Relaxed structures from a DFT study of Ge on Al's site next to La on Al's site in Al2O3 (R-3c)

They can include metastable forms and reference structures, such as a clean host or a free molecule. Learned potentials proposed many of the starting structures, and made any amorphous part.

A periodic cell (Al74GeLaO114, charge +2, net moment 1 μB), relaxed in HSE06:
190
Lattice="4.7529 10.9763 -4.3267 7.1293 -9.6043 -4.3267 -11.8822 -1.372 -4.3267" pbc="T T T"
O -0.732 -1.492 -11.886
O 1.65 0.112 -11.917
O -0.898 1.375 -11.923
Al -0.003 -0.001 -11.063
Al 0.024 -2.733 -10.562
Al -2.377 1.374 -10.576
Al 2.38 1.371 -10.56
O -4.002 -1.266 -9.755
O -1.64 -5.352 -9.731
O -3.817 -4.115 -9.738
O 0.922 -4.114 -9.724
O 3.102 -2.854 -9.743
O -1.628 -2.848 -9.723
O 5.472 -1.259 -9.747
O 0.741 -1.245 -9.73
O -1.446 0.005 -9.745
O 3.295 0.003 -9.735
O -4.013 1.259 -9.738
O 0.733 1.264 -9.74
O 5.467 1.263 -9.727
O -1.65 2.855 -9.747
O 3.109 2.853 -9.738
O -3.827 4.108 -9.727
O 0.929 4.102 -9.732
O -1.652 5.376 -9.725
Al -4.771 -5.454 -8.863
Al 0.024 -5.481 -8.873
Al -2.367 -1.366 -8.895
Al 2.391 -1.38 -8.907
Al 7.121 -1.362 -8.904
Al -4.73 2.738 -8.887
Al -0.017 2.738 -8.919
Al 4.759 2.762 -8.911
Al -2.376 6.857 -8.891
Al -4.757 -8.194 -8.367
Al -2.37 -4.112 -8.38
Al 2.365 -4.104 -8.408
Al -4.726 -0.013 -8.415
Al -0.014 0.007 -8.424
Al 4.756 -0.013 -8.423
Al 9.51 0.002 -8.416
Al -2.374 4.126 -8.415
Al 2.393 4.125 -8.427
Al -4.779 8.204 -8.397
O -0.924 -9.607 -7.583
O -3.097 -8.351 -7.585
O -0.736 -6.768 -7.604
O -3.293 -5.484 -7.559
O 1.454 -5.489 -7.569
O -5.484 -4.235 -7.567
O -0.72 -4.239 -7.571
O 3.993 -4.209 -7.561
O -3.077 -2.639 -7.568
O 1.643 -2.617 -7.578
O 6.387 -2.622 -7.587
O -5.568 -1.449 -7.596
O -0.913 -1.366 -7.578
O 3.825 -1.377 -7.587
O 8.586 -1.376 -7.574
O -7.436 -0.1 -7.557
O -3.089 -0.115 -7.578
O 1.647 -0.09 -7.555
O 6.403 -0.113 -7.582
O -5.4 1.506 -7.564
O -0.737 1.496 -7.594
O 4.01 1.477 -7.553
O 8.79 1.486 -7.575
O 1.473 2.734 -7.561
O 6.205 2.734 -7.579
O -3.27 2.762 -7.564
O -5.475 4.001 -7.558
O -0.718 4.004 -7.591
O 4.041 4.011 -7.59
O 8.783 4.001 -7.57
O -7.863 5.584 -7.561
O -3.109 5.606 -7.573
O 1.653 5.594 -7.584
O -5.681 6.846 -7.55
O -0.933 6.864 -7.577
O -3.119 8.135 -7.594
O -5.488 -6.739 -7.543
Al -0.001 5.498 -6.768
Al -7.136 -6.86 -6.723
Al -2.371 -6.858 -6.73
Al 2.376 -6.858 -6.72
Al -4.71 -2.779 -6.729
Al -0.007 -2.747 -6.733
Al 4.751 -2.735 -6.732
Al 9.536 -2.665 -6.677
Al -6.989 1.427 -6.699
Al -2.38 1.368 -6.739
Al 7.145 1.365 -6.736
Al -4.75 5.486 -6.724
Al 4.754 5.499 -6.742
Al -2.373 9.601 -6.736
Ge 2.375 1.371 -6.649
Al -2.38 -1.378 -6.254
Al 2.379 -1.413 -6.25
Al 7.136 -1.373 -6.26
Al -0.053 2.763 -6.273
Al 4.803 2.77 -6.261
Al -2.388 6.863 -6.261
Al 2.369 6.887 -6.275
Al 2.368 -9.592 -6.236
Al -4.758 -5.5 -6.233
Al 0.006 -5.484 -6.243
Al 4.697 -5.443 -6.239
Al -7.027 -1.378 -6.244
Al -4.704 2.763 -6.245
Al 7.122 6.817 -6.241
Al -9.474 2.784 -6.105
O -8.787 -1.435 -5.516
O 3.15 0.083 -5.459
O -8.61 1.315 -5.497
O 0.856 1.36 -5.47
O 3.113 2.717 -5.477
O 0.704 4.25 -5.453
O 3.103 -8.116 -5.396
O 0.92 -6.859 -5.417
O 5.655 -6.833 -5.388
O -1.645 -5.608 -5.419
O 3.087 -5.598 -5.397
O -8.782 -4.017 -5.402
O -4.025 -4.016 -5.41
O 0.725 -4.011 -5.408
O 5.471 -3.996 -5.398
O -6.198 -2.756 -5.403
O -1.461 -2.756 -5.424
O 3.293 -2.75 -5.395
O -4.013 -1.492 -5.395
O 0.713 -1.509 -5.434
O 5.494 -1.499 -5.424
O -6.36 0.125 -5.356
O -1.667 0.116 -5.42
O -3.82 1.381 -5.399
O 5.707 1.371 -5.435
O -6.39 2.638 -5.404
O -1.659 2.646 -5.401
O -4.03 4.239 -5.399
O 5.487 4.229 -5.391
O -1.483 5.487 -5.423
O 3.313 5.531 -5.434
O 5.482 6.737 -5.394
O 0.713 6.757 -5.427
O 3.091 8.346 -5.4
O 0.914 9.611 -5.407
O 7.846 -5.568 -5.329
Al 2.375 4.223 -4.684
Al 4.746 -8.232 -4.557
Al -2.378 -4.119 -4.58
Al 2.362 -4.125 -4.553
Al -0.058 -0.066 -4.606
Al 4.836 -0.018 -4.597
Al -2.407 4.122 -4.558
Al -9.506 -0.023 -4.527
Al -4.716 -0.001 -4.547
Al 4.734 8.208 -4.55
Al 2.381 -6.868 -4.081
Al -0.017 -2.755 -4.084
Al -4.759 -2.742 -4.087
Al 4.742 -2.746 -4.082
Al -7.088 1.352 -4.057
Al -2.371 1.387 -4.088
Al -0.094 5.513 -4.148
Al 4.773 5.482 -4.079
La 2.342 1.445 -3.474
O 1.61 5.501 -3.369
O -0.93 -4.119 -3.254
O -0.848 -1.298 -3.271
O 4.016 -1.231 -3.263
O -0.674 1.29 -3.266
O 1.651 -5.406 -3.233
O 3.829 -4.117 -3.234
O -3.127 -2.872 -3.243
O 1.632 -2.928 -3.231
O -5.475 -1.258 -3.233
O 1.26 -0.37 -3.237
O -3.298 0.02 -3.237
O -5.47 1.266 -3.22
O -3.107 2.862 -3.232
O 1.423 3.434 -3.191
O 3.802 4.096 -3.247
O -0.992 4.172 -3.236
Al 2.381 -1.496 -2.373
Al -2.432 -1.382 -2.408
Al -0.15 2.835 -2.332
Al -0.051 -0.087 -1.921
O 0.786 1.493 -1.212
O -1.659 -0.105 -1.079
O 0.911 -1.405 -1.028

A periodic cell (Al74GeLaO114, charge +1), relaxed in HSE06:
190
Lattice="4.7529 10.9763 -4.3267 7.1293 -9.6043 -4.3267 -11.8822 -1.372 -4.3267" pbc="T T T"
O -0.734 -1.493 -11.922
O 1.65 0.117 -11.882
O -0.893 1.369 -11.875
Al -0.004 -0.035 -11.076
Al -0.018 -2.772 -10.601
Al -2.373 1.382 -10.58
Al 2.376 1.372 -10.596
O -3.833 -4.126 -9.752
O 0.695 -1.289 -9.794
O 5.521 1.247 -9.795
O 0.912 4.159 -9.795
O -1.649 -5.381 -9.731
O 0.914 -4.132 -9.746
O -1.659 -2.869 -9.746
O 3.1 -2.873 -9.737
O -4.026 -1.268 -9.744
O 5.493 -1.266 -9.741
O -1.467 -0.008 -9.741
O -4.006 1.261 -9.721
O -1.662 2.868 -9.737
O -3.838 4.121 -9.73
O -1.66 5.391 -9.746
O 3.258 0.029 -9.622
O 0.772 1.28 -9.623
O 3.099 2.808 -9.623
Al -4.752 -5.491 -8.908
Al -0.007 -5.492 -8.893
Al 2.318 -1.47 -8.897
Al -2.412 -1.405 -8.902
Al 7.175 -1.387 -8.902
Al -4.742 2.742 -8.883
Al 4.867 2.743 -8.897
Al -0.056 2.844 -8.897
Al -2.377 6.868 -8.893
Al -4.754 -8.23 -8.405
Al 2.38 -4.183 -8.408
Al -2.382 -4.118 -8.423
Al -0.12 -0.063 -8.447
Al 4.867 -0.072 -8.447
Al -4.749 0.008 -8.41
Al 9.51 -0.003 -8.423
Al -2.437 4.146 -8.408
Al 2.382 4.251 -8.447
Al -4.755 8.231 -8.405
O -0.927 -9.605 -7.555
O -3.101 -8.348 -7.555
O -5.48 -6.741 -7.584
O -3.303 -5.478 -7.596
O 1.444 -5.53 -7.575
O -5.485 -4.223 -7.579
O -0.737 -4.249 -7.573
O 4.033 -4.236 -7.569
O -3.135 -2.645 -7.587
O 6.401 -2.635 -7.577
O -5.684 -1.365 -7.567
O -0.989 -1.423 -7.587
O 8.611 -1.392 -7.587
O 1.401 -0.509 -7.586
O -3.107 -0.109 -7.577
O 6.479 -0.145 -7.587
O -5.489 1.485 -7.566
O 4.493 1.468 -7.586
O 8.801 1.486 -7.573
O -3.309 2.741 -7.569
O 1.235 3.157 -7.586
O -5.478 4.004 -7.564
O 8.82 4.016 -7.575
O -7.859 5.594 -7.579
O -3.135 5.631 -7.575
O 1.638 5.684 -7.587
O -5.681 6.857 -7.584
O -0.935 6.879 -7.573
O -0.745 -6.771 -7.549
O 1.661 -2.782 -7.542
O 3.809 -1.351 -7.549
O -0.698 1.493 -7.549
O 6.331 2.83 -7.542
O 4.018 3.974 -7.549
O -0.863 4.068 -7.542
O -3.116 8.147 -7.549
La 2.376 1.372 -7.349
Al 2.381 -6.875 -6.728
Al -7.119 -6.848 -6.728
Al -2.405 -6.839 -6.749
Al -0.012 -2.768 -6.739
Al 9.507 -2.754 -6.736
Al -4.763 -2.74 -6.736
Al 4.755 -2.75 -6.727
Al -7.129 1.388 -6.719
Al -2.383 1.372 -6.727
Al 7.156 1.374 -6.739
Al -4.769 5.491 -6.728
Al -0.016 5.511 -6.739
Al 4.756 5.493 -6.727
Al -2.344 9.618 -6.749
Al 2.409 -9.605 -6.274
Al -4.769 -5.459 -6.274
Al 0.006 -5.496 -6.253
Al -2.393 -1.378 -6.263
Al 7.142 -1.383 -6.263
Al -2.387 6.859 -6.253
Al 2.379 6.877 -6.263
Al 4.756 -5.491 -6.246
Al 2.346 -1.466 -6.216
Al -7.129 -1.385 -6.235
Al -4.757 2.743 -6.246
Al -9.495 2.751 -6.235
Al -0.066 2.817 -6.216
Al 4.849 2.765 -6.216
Al 7.13 6.864 -6.246
O 3.121 -8.118 -5.419
O 0.937 -6.855 -5.41
O 5.682 -6.864 -5.401
O -1.65 -5.585 -5.414
O 3.111 -5.597 -5.403
O 7.865 -5.611 -5.415
O -8.779 -3.996 -5.401
O -4.032 -3.989 -5.419
O 0.718 -4.021 -5.395
O 5.483 -4.009 -5.41
O 3.307 -2.77 -5.392
O -6.212 -2.742 -5.404
O -1.462 -2.74 -5.418
O -8.779 -1.478 -5.405
O -4.034 -1.478 -5.425
O 0.709 -1.512 -5.379
O 5.489 -1.494 -5.416
O -6.416 0.11 -5.415
O -1.663 0.109 -5.417
O -8.59 1.369 -5.405
O -3.837 1.372 -5.41
O 5.708 1.37 -5.379
O -6.409 2.627 -5.401
O -1.676 2.637 -5.392
O -4.026 4.22 -5.403
O 5.498 4.249 -5.392
O 0.712 4.258 -5.379
O -1.466 5.505 -5.395
O 3.302 5.501 -5.417
O 0.734 6.752 -5.418
O 5.483 6.754 -5.41
O 3.113 8.348 -5.425
O 0.938 9.603 -5.42
O 3.111 0.035 -5.338
O 0.85 1.404 -5.339
O 3.167 2.678 -5.339
Al 4.76 -8.235 -4.566
Al -2.387 -4.069 -4.576
Al 2.369 -4.124 -4.557
Al -9.506 0 -4.572
Al -4.756 0 -4.582
Al -0.047 -0.017 -4.561
Al 4.79 -0.032 -4.561
Al -2.38 4.127 -4.557
Al 2.385 4.165 -4.561
Al 4.754 8.235 -4.582
Ge 2.376 1.372 -4.179
Al 2.432 -6.823 -4.082
Al 0.004 -2.752 -4.084
Al 4.752 -2.758 -4.08
Al -4.752 -2.739 -4.097
Al -7.128 1.372 -4.078
Al -2.388 1.38 -4.08
Al -0.01 5.488 -4.084
Al 4.765 5.495 -4.08
O -3.1 -2.823 -3.261
O -5.469 -1.261 -3.269
O -3.292 0.001 -3.252
O 1.47 0.011 -3.257
O -5.475 1.256 -3.257
O 4.008 1.268 -3.257
O 1.651 2.837 -3.258
O 1.652 -5.365 -3.242
O -0.918 -4.115 -3.25
O 3.83 -4.119 -3.238
O 1.654 -2.849 -3.24
O -0.717 -1.255 -3.241
O 4.04 -1.269 -3.224
O -0.743 1.251 -3.224
O -3.106 2.859 -3.238
O -0.918 4.109 -3.24
O 3.831 4.134 -3.224
O 1.647 5.364 -3.241
Al -2.369 -1.366 -2.409
Al 2.39 -1.381 -2.393
Al -0.015 2.737 -2.393
Al -0.012 0.006 -1.909
O 0.927 -1.359 -1.088
O -1.645 -0.109 -1.077
O 0.732 1.481 -1.078

A periodic cell (Al74GeLaO114, charge -1), relaxed in HSE06:
190
Lattice="4.7529 10.9763 -4.3267 7.1293 -9.6043 -4.3267 -11.8822 -1.372 -4.3267" pbc="T T T"
O -0.728 -1.475 -11.894
O 1.641 0.121 -11.915
O -0.914 1.378 -11.917
Al 0 0.008 -11.052
Al 0.013 -2.73 -10.569
Al -2.36 1.381 -10.566
Al 2.364 1.375 -10.583
O -1.458 -0.018 -9.761
O 3.298 0.004 -9.757
O 3.126 2.853 -9.772
O -1.662 5.391 -9.751
O -1.646 -5.364 -9.717
O -3.828 -4.093 -9.706
O 0.897 -4.106 -9.721
O 3.101 -2.855 -9.74
O -1.636 -2.845 -9.727
O -4.011 -1.255 -9.748
O 0.732 -1.262 -9.744
O 5.469 -1.245 -9.743
O -4.007 1.264 -9.737
O 0.719 1.255 -9.748
O 5.478 1.262 -9.745
O -1.641 2.865 -9.735
O -3.827 4.111 -9.732
O 0.927 4.099 -9.738
Al -4.761 -5.47 -8.879
Al -0.01 -5.493 -8.889
Al -2.372 -1.37 -8.895
Al 2.383 -1.372 -8.904
Al 7.119 -1.296 -8.893
Al -4.742 2.739 -8.891
Al 4.754 2.74 -8.901
Al -2.379 6.862 -8.895
Al 0.005 2.736 -8.8
Al -4.752 -8.218 -8.404
Al -2.376 -4.126 -8.402
Al 2.327 -4.106 -8.408
Al -4.756 -0.007 -8.414
Al 0.005 -0.002 -8.413
Al 4.748 -0.007 -8.423
Al 9.516 0.018 -8.409
Al -2.361 4.126 -8.413
Al 2.382 4.093 -8.418
Al -4.767 8.233 -8.401
O -0.935 -9.606 -7.593
O -3.105 -8.346 -7.595
O -5.486 -6.753 -7.566
O -0.739 -6.759 -7.585
O -3.301 -5.493 -7.564
O 1.436 -5.495 -7.568
O -5.485 -4.249 -7.571
O -0.732 -4.241 -7.566
O 3.989 -4.214 -7.563
O -3.081 -2.648 -7.564
O 1.639 -2.649 -7.568
O 6.402 -2.6 -7.566
O -5.58 -1.446 -7.596
O -0.915 -1.381 -7.568
O 3.849 -1.406 -7.609
O 8.589 -1.321 -7.552
O 1.69 -0.161 -7.63
O -7.521 -0.141 -7.555
O -3.116 -0.137 -7.583
O 6.4 -0.095 -7.578
O -0.81 1.437 -7.64
O -5.456 1.502 -7.577
O 4.06 1.482 -7.596
O 8.788 1.5 -7.579
O 1.533 2.678 -7.646
O 6.218 2.747 -7.574
O -3.317 2.753 -7.59
O -5.478 4.014 -7.561
O 4.047 4.019 -7.6
O 8.788 4.008 -7.573
O -0.721 4.093 -7.625
O -7.834 5.621 -7.557
O -3.108 5.605 -7.568
O 1.664 5.624 -7.603
O -0.938 6.889 -7.586
O -3.113 8.128 -7.581
O -5.665 6.862 -7.548
Al -2.432 1.352 -6.777
Al 0.012 5.558 -6.776
Al -7.124 -6.865 -6.719
Al -2.383 -6.869 -6.728
Al 2.345 -6.858 -6.707
Al -4.725 -2.783 -6.734
Al -0.006 -2.771 -6.725
Al 4.757 -2.737 -6.727
Al 9.532 -2.669 -6.703
Al 2.446 1.304 -6.733
Al -7.095 1.39 -6.719
Al 7.142 1.384 -6.73
Al -4.755 5.494 -6.722
Al 4.758 5.487 -6.726
Al -2.388 9.611 -6.737
Al -7.088 -1.383 -6.253
Al -2.379 -1.385 -6.252
Al 2.379 -1.385 -6.251
Al -9.552 2.811 -6.265
Al 4.753 2.753 -6.261
Al -2.379 6.868 -6.252
Al 2.363 -9.581 -6.248
Al -4.755 -5.516 -6.237
Al -0.013 -5.508 -6.248
Al 4.715 -5.487 -6.242
Al 7.145 -1.366 -6.248
Al -4.749 2.74 -6.242
Al 7.136 6.829 -6.245
Al 2.369 6.88 -6.24
La 0.051 2.718 -5.656
O 3.284 0.027 -5.502
O 1.066 0.854 -5.509
O -8.614 1.376 -5.471
O 3.074 2.723 -5.51
O 3.1 -8.115 -5.394
O 0.919 -6.869 -5.411
O 5.667 -6.853 -5.424
O -1.652 -5.61 -5.418
O 3.09 -5.599 -5.389
O 7.831 -5.578 -5.378
O 0.72 -4.063 -5.394
O -8.778 -4.022 -5.402
O -4.032 -4.021 -5.413
O 5.48 -4.02 -5.423
O -6.203 -2.751 -5.409
O -1.469 -2.772 -5.417
O 3.3 -2.762 -5.405
O 0.721 -1.62 -5.405
O -8.785 -1.487 -5.443
O -4.021 -1.505 -5.398
O 5.514 -1.517 -5.407
O -6.416 0.101 -5.358
O -1.666 0.121 -5.417
O -3.94 1.293 -5.426
O 5.712 1.381 -5.428
O -6.411 2.631 -5.409
O -2.085 2.65 -5.388
O 5.491 4.228 -5.405
O -4.093 4.26 -5.393
O 0.953 4.656 -5.404
O -1.448 5.491 -5.416
O 3.366 5.554 -5.399
O 5.508 6.755 -5.39
O 0.702 6.92 -5.441
O 3.099 8.36 -5.395
O 0.923 9.655 -5.403
Al 4.751 -8.226 -4.563
Al -2.383 -4.132 -4.57
Al 2.37 -4.129 -4.556
Al -9.507 0.002 -4.598
Al -4.788 -0.036 -4.557
Al 4.834 -0.022 -4.582
Al -0.03 -0.179 -4.549
Al -2.476 4.192 -4.533
Al 2.478 4.205 -4.546
Al 4.746 8.222 -4.544
Al 2.38 -6.866 -4.075
Al -0.004 -2.804 -4.078
Al 4.748 -2.754 -4.085
Al -4.752 -2.741 -4.095
Al -7.134 1.365 -4.086
Al -2.478 1.376 -4.09
Al 4.79 5.515 -4.083
Al 0.06 5.602 -4.08
Ge 2.42 1.258 -3.845
O -0.714 1.313 -3.361
O -3.115 -2.855 -3.255
O -0.827 -1.321 -3.263
O 1.45 3.192 -3.306
O -0.952 4.133 -3.325
O 3.844 4.132 -3.25
O 1.655 -5.402 -3.228
O -0.923 -4.127 -3.236
O 3.837 -4.129 -3.245
O 1.648 -2.926 -3.228
O -5.486 -1.267 -3.24
O 4.03 -1.275 -3.239
O 1.289 -0.321 -3.192
O -3.324 0.004 -3.236
O -5.499 1.262 -3.223
O -3.153 2.866 -3.188
O 1.688 5.535 -3.203
Al 2.388 -1.459 -2.372
Al -2.419 -1.379 -2.4
Al -0.04 2.784 -2.379
Al 0.002 -0.06 -1.903
O -1.644 -0.092 -1.101
O 0.727 1.485 -1.141
O 0.912 -1.406 -1.019

A periodic cell (Al74GeLaO114, charge +2, net moment 1 μB), relaxed in DD-r2SCAN (32.2% exact exchange):
190
Lattice="4.7188 10.8976 -4.2966 7.0782 -9.5354 -4.2966 -11.797 -1.3622 -4.2966" pbc="T T T"
O -0.728 -1.482 -11.805
O 1.637 0.107 -11.835
O -0.892 1.363 -11.843
Al -0.004 -0.002 -10.987
Al 0.026 -2.713 -10.493
Al -2.36 1.362 -10.508
Al 2.363 1.359 -10.489
O -1.632 -5.317 -9.67
O -3.791 -4.087 -9.674
O 0.913 -4.086 -9.659
O -1.614 -2.827 -9.655
O 3.078 -2.834 -9.679
O -3.973 -1.259 -9.69
O 5.432 -1.252 -9.682
O 0.736 -1.238 -9.665
O -1.437 0.004 -9.68
O 3.27 0.001 -9.67
O -3.984 1.249 -9.674
O 0.727 1.254 -9.676
O 5.428 1.253 -9.662
O -1.638 2.833 -9.683
O 3.087 2.83 -9.673
O -3.801 4.077 -9.664
O 0.921 4.07 -9.667
O -1.64 5.337 -9.661
Al -0.017 2.717 -8.859
Al -4.738 -5.415 -8.801
Al 0.024 -5.443 -8.815
Al -2.35 -1.356 -8.833
Al 2.373 -1.371 -8.846
Al 7.069 -1.353 -8.845
Al -4.696 2.717 -8.828
Al 4.725 2.74 -8.85
Al -2.36 6.807 -8.834
Al 2.346 -4.076 -8.354
Al -4.692 -0.015 -8.361
Al -0.013 0.006 -8.369
Al 4.721 -0.014 -8.368
Al 9.44 0.002 -8.361
Al -2.357 4.094 -8.362
Al 2.375 4.091 -8.371
Al -4.724 -8.138 -8.314
Al -2.354 -4.084 -8.322
Al -4.745 8.143 -8.344
O -0.733 -6.721 -7.556
O -0.916 -9.542 -7.531
O -3.076 -8.293 -7.534
O -5.45 -6.693 -7.493
O 1.443 -5.452 -7.52
O -3.269 -5.445 -7.508
O -5.447 -4.205 -7.518
O -0.716 -4.211 -7.522
O 3.962 -4.179 -7.512
O -3.055 -2.622 -7.518
O 1.63 -2.6 -7.529
O 6.338 -2.605 -7.539
O -5.525 -1.442 -7.547
O -0.906 -1.357 -7.527
O 3.798 -1.369 -7.537
O 8.525 -1.367 -7.524
O -7.375 -0.097 -7.508
O -3.067 -0.115 -7.528
O 1.637 -0.086 -7.506
O 6.356 -0.113 -7.532
O -5.357 1.494 -7.515
O -0.733 1.483 -7.544
O 3.976 1.464 -7.505
O 8.726 1.474 -7.526
O -3.246 2.741 -7.514
O 1.465 2.709 -7.512
O 6.16 2.712 -7.53
O -5.437 3.972 -7.509
O -0.714 3.974 -7.543
O 4.011 3.98 -7.54
O 8.72 3.972 -7.522
O -7.807 5.544 -7.51
O 1.64 5.55 -7.534
O -3.089 5.564 -7.526
O -5.639 6.796 -7.501
O -0.927 6.813 -7.529
O -3.097 8.076 -7.544
Al -7.085 -6.813 -6.68
Al -2.355 -6.812 -6.684
Al 2.358 -6.81 -6.676
Al -4.676 -2.761 -6.684
Al -0.008 -2.729 -6.688
Al 4.715 -2.717 -6.687
Al -6.933 1.415 -6.656
Al -2.363 1.356 -6.694
Al 7.094 1.355 -6.692
Al -4.717 5.444 -6.68
Al -0.002 5.456 -6.728
Al 4.719 5.457 -6.696
Al -2.356 9.53 -6.69
Al 9.472 -2.636 -6.624
Ge 2.358 1.358 -6.605
Al 2.35 -9.525 -6.197
Al -4.725 -5.463 -6.193
Al 0.006 -5.447 -6.204
Al 4.663 -5.407 -6.199
Al -6.975 -1.369 -6.206
Al -2.362 -1.37 -6.214
Al 2.361 -1.404 -6.21
Al 7.083 -1.364 -6.221
Al -4.67 2.741 -6.206
Al -0.053 2.74 -6.234
Al 4.767 2.747 -6.222
Al -2.373 6.814 -6.223
Al 2.351 6.834 -6.235
Al 7.07 6.766 -6.202
Al -9.401 2.747 -6.049
O -8.724 -1.427 -5.48
O -8.542 1.297 -5.452
O 3.082 -8.06 -5.363
O 0.912 -6.812 -5.383
O 5.617 -6.785 -5.358
O -1.634 -5.569 -5.385
O 3.065 -5.559 -5.363
O -8.719 -3.991 -5.369
O -3.996 -3.99 -5.375
O 0.719 -3.985 -5.374
O 5.432 -3.969 -5.364
O -6.155 -2.737 -5.369
O -1.452 -2.739 -5.39
O 3.267 -2.731 -5.361
O -3.983 -1.482 -5.36
O 0.707 -1.5 -5.4
O 5.454 -1.489 -5.39
O -1.655 0.113 -5.385
O 3.129 0.082 -5.431
O 0.85 1.345 -5.441
O -3.793 1.37 -5.365
O 5.666 1.36 -5.401
O -6.343 2.618 -5.37
O -1.647 2.626 -5.366
O 3.088 2.696 -5.448
O -4.003 4.206 -5.365
O 0.695 4.217 -5.419
O 5.447 4.195 -5.356
O -1.479 5.445 -5.393
O 3.285 5.486 -5.398
O 0.704 6.708 -5.394
O 5.441 6.687 -5.359
O 3.068 8.282 -5.365
O 0.906 9.54 -5.372
O 7.791 -5.526 -5.287
O -6.311 0.12 -5.321
Al 2.355 4.183 -4.653
Al -0.057 -0.068 -4.576
Al 4.799 -0.018 -4.569
Al 4.713 -8.172 -4.53
Al -2.361 -4.092 -4.55
Al 2.344 -4.098 -4.524
Al -9.438 -0.029 -4.492
Al -4.681 -0.002 -4.517
Al -2.395 4.089 -4.529
Al 4.699 8.147 -4.52
Al 2.363 -6.821 -4.057
Al -4.726 -2.724 -4.062
Al -0.018 -2.737 -4.059
Al 4.707 -2.726 -4.058
Al -2.352 1.375 -4.062
Al 4.737 5.441 -4.054
Al -0.11 5.473 -4.134
Al -7.038 1.339 -4.033
La 2.323 1.436 -3.444
O 1.596 5.5 -3.38
O -0.846 -1.292 -3.253
O 1.638 -5.37 -3.214
O -0.924 -4.093 -3.234
O 3.801 -4.089 -3.215
O -3.107 -2.853 -3.224
O 1.619 -2.91 -3.211
O -5.435 -1.252 -3.213
O 3.984 -1.222 -3.244
O 1.245 -0.374 -3.217
O -3.273 0.018 -3.217
O -5.432 1.256 -3.201
O -0.665 1.285 -3.247
O -3.086 2.839 -3.213
O 1.42 3.437 -3.162
O -0.988 4.145 -3.218
O 3.778 4.066 -3.224
Al 2.361 -1.488 -2.36
Al -2.416 -1.375 -2.393
Al -0.139 2.826 -2.324
Al -0.053 -0.087 -1.912
O 0.782 1.483 -1.203
O -1.648 -0.105 -1.075
O 0.902 -1.396 -1.023
